Simulation summary

formula	space group	system	theory	mean radial displacement of the defect's first coordination shell (positive outward) [Å]	greatest distance moved by any host atom [Å]
Fe5Co7Pt2	C2/m	neutral Fe-on-Co antisite (next to 6 Co, 7 Fe and 1 Pt), 28-atom cell	r²SCAN	0.006	0.018